First-principles data

GLLB-SC gives zinc-blende InP (F-43m) a calculated smallest direct gap of 1.483 eV. Experiment gives it a band gap of 1.42 eV (zincblende, direct). PET-MAD-S 1.6 (machine-learned potential) predicts that InAl2N3 (Cc) (-0.75% equibiaxial strain in (010)) has a volume of 11.8 Å³ per atom. PBE+D3(BJ) predicts that ZrPtS4 (C2/m) (+1.5% biaxial (100) strain at constant perpendicular cell length) has a calculated band gap of 0.39 eV. DFT (r2SCAN) predicts that PdSn4 (Ccce) (uniaxial strain ∥ [001]: -1.5%) has a density of states within about 0.2 eV of the Fermi level of 0.345 states/eV per atom, an energy relative to the unstrained cell of 1.381 meV/atom and a uniaxial stress, positive in tension of -0.954 GPa. DFT-PBE gives Y3Sc3AlN7 (R3m) a volume of 12.5 Å³ per atom. AM05 gives ZrSiC2 (R3m) a formation energy of 0.05 eV per atom. DFT-PBE gives TaSiC2 (P3m1) (+2.25% biaxial (0001) strain at constant perpendicular cell length) a calculated band gap of 0.00 eV. DFT-PBEsol predicts that TaVSe5 (C2/m) has a mean distance from the Se site to its 2 nearest neighbours of 2.391 Å.